Calculated properties

Ni5Ge in Cmmm, on the lattice of Ni5Si by DFT-PBEsol (remark: without LO-TO splitting) → ω_max(Γ) 321 cm^-1
Ti3MoIr2 in Cmmm by HISS (remark: without LO-TO splitting) → ω_max(Γ) 325 cm^-1
CaIn2Se4 in I422 by DFT (r2SCAN) (remark: without LO-TO splitting) → ω_max(Γ) 248 cm^-1
CoNi3Al2 in P2/m by SevenNet-l3i5 (machine-learned potential) (remark: without LO-TO splitting) → ω_max(Γ) 352 cm^-1
BaAu2P4 in I4/mmm by hybrid DFT (HSE06) (remark: without LO-TO splitting) → ω_max(Γ) 455 cm^-1
CsSrIrH6 in F-43m, on the lattice of CsBaIrH6 by DFT-PBEsol (remark: without LO-TO splitting) → ω_max(Γ) 1981 cm^-1
Ag2CdPbS4 in I-42m by PET-MAD-S 1.6+D3(BJ) (machine-learned potential) (remark: without LO-TO splitting) → ω_max(Γ) 289 cm^-1
BaCu2S2 in I4_1/amd, -2% biaxial strain in the (001) plane by DFT (r2SCAN) (remark: without LO-TO splitting) → ω_max(Γ) 392 cm^-1